InSi2P(100) surface (Pmn21) by r2SCAN+rVV10 -> surface energy 0.99 J/m2
MgHf3N4 (Pm-3m), wavelength: 633, thickness: 10 by r2SCAN meta-GGA -> least plasma energy over polarisations 6.70 eV, ratio of the second-greatest to the greatest of the three principal plasma energies 1, width of the clear window above the lowest plasmon 1.01 eV, reflectance at 633 nm 52 %, plasmonic quality −ε1/ε2 at 633 nm 0.92, lightness L* 75
Zn10Si9As16Te4 (I-4) by r2SCANh -> net moment 0.00 μB/atom
GdLu3O6 (Ia-3) by HSE06 hybrid DFT -> calculated least direct gap 5.31 eV, calculated band gap with spin-orbit coupling 5.18 eV
Hf2Ru4SnGe (R-3m) by r2SCAN meta-GGA -> net moment 0.00 μB/atom
Tl2CdTe2 (Ibam) by r2SCANh -> volume 36.3 Å³/atom
Ba4Ga5AlO12Te (I-4), temperature: 300 by HSE06 hybrid DFT -> lattice thermal conductivity along c at 300 K by the Boltzmann equation in HSE06 1.71 W/(m K)
CuAl3 (Cmcm) by r2SCAN meta-GGA -> density 3.79 g/cm³, energy above competing phases 65 meV/atom, cohesive energy 3.77 eV/atom, states at Fermi level 0.32 per eV per atom
Cs2Zn3Se4 (Ibam), temperature: 900, bands: hse06, carriers: electrons, doping: 19 by AMSET without the carriers' screening of phonons (r2SCAN's bands fitted to HSE06's, with spin-orbit coupling) -> mobility of electrons at 900 K by AMSET 20 cm²/(V s), mobility of electrons at 900 K by AMSET along the second-best axis 20 cm²/(V s), share of polar phonons in the pure crystal's scattering of electrons at 900 K 97 %, rate at which polar phonons scatter electrons in the pure crystal at 900 K 346.6 per ps, mobility with 10¹⁹ electrons per cm³ at 900 K by AMSET 19 cm²/(V s), conductivity with 10¹⁹ electrons per cm³ at 900 K by AMSET 31 S/cm
Zn3BeSi2O8 (R3) by derived from first-order quasi-harmonic phonons in HSE06 (with r2SCAN's k-mesh correction) -> thermoelastic relaxation strength at 300 K by HSE06 0.80 parts per thousand
double perovskite Sr2AlTaO6, temperature: 300 by r2SCAN meta-GGA -> lattice thermal conductivity along c at 300 K by the Boltzmann equation in r2SCAN 9.07 W/(m K)
Nd14Cu2P6S7 (R-3m) by r2SCAN meta-GGA -> contrast of the reflectance between polarisations at 633 nm 1 points, mean ε2 of the transitions between bands from 800 to 2500 nm 8.6, mean absorption of a small sphere in water from 700 to 1350 nm 25.9 μm² per μm³, mean absorption of a small sphere in water from 400 to 700 nm 13.0 μm² per μm³
Cs3KGe (I-43m), wavelength: 555, thickness: 200 by r2SCAN meta-GGA -> contrast of the reflectance between polarisations at 555 nm 0 points
Y2ZnS (Cmcm) by r2SCAN meta-GGA -> energy of formation -1.34 eV/atom
Ba4Bi2O(110) surface (I4mm) by r2SCAN+rVV10 -> surface energy 0.58 J/m2
Sr3LaO4 (I4/mmm) by r2SCAN meta-GGA -> bulk modulus 103 GPa